With r²SCAN, we obtain for ZrCu2Al4 (P21/m, #11) a reflectance at a wavelength of 450 nm of 58 %, a reflectance at a wavelength of 550 nm of 55 %, a reflectance at a wavelength of 633 nm of 54 % and a reflectance at a wavelength of 650 nm of 54 %.